Computed values

compound, case, theory, remark, TS energy vs. gas-phase reactant [eV]
surface reaction NH3* → NH2* + H* over Mo(321) in the presence of 1.8 adsorbed acac groups per nm², "1.67 nm² cell, acac: acetylacetonate", optB88-vdW//rev-vdW-DF2, the same calculation in rev-vdW-DF2 missed its lab check on clean surfaces' barriers; the layer has a lower arrangement that the search missed; any barrier to entering the layer is left out, -0.48
conversion of adsorbed Si2H6 to adsorbed SiH3SiH2 plus adsorbed hydrogen on Rh(211) covered beforehand by 1.7 hfac per nm², "1.78 nm² cell, hfac: hexafluoroacetylacetonate", optB88-vdW//rev-vdW-DF2, the same calculation in rev-vdW-DF2 missed its lab check on clean surfaces' barriers; the layer has a lower arrangement that the search missed; the search may have missed a lower arrangement of the layer; the saddle is mainly another motion than the bond's breaking, -0.30